According to r2SCAN+rVV10, TaS2(0001) with a PdCoO2(0001) overlayer has a work of separation W_sep of 3.10 J/m2, a shortest distance across the interface of 2.25 Å and a contact potential difference Φ(PdCoO2) − Φ(TaS2) of -1.75 eV.